Computed values

[r2SCAN+rVV10] bare (100)-oriented silicon surface with asymmetric dimers in a primitive (2×2) pattern, Cl atom (in Cl3W; bonded to W) of reacted WCl5 (split into Cl3W (on Si) and 2 × Cl (on Si)), coverage 0.85 per nm² (remark: other products may be lower): r(Cl-W) = 2.25 Å, height relative to the topmost heavy atom of the surface before adsorption = 3.6 Å
[r2SCAN+rVV10] pristine (001) facet of C54-type TiSi2, Cl atom (in Cl3W; bonded to W) of reacted WCl6 (split into Cl3W (on Si and Ti) and 3 × Cl (on Ti)), coverage 0.64 per nm² (remark: the thin slab distorts; the surface is metastable, as it has a lower form; other products may be lower): r(Cl-W) = 2.32 Å, height relative to the topmost heavy atom of the surface before adsorption = 4.0 Å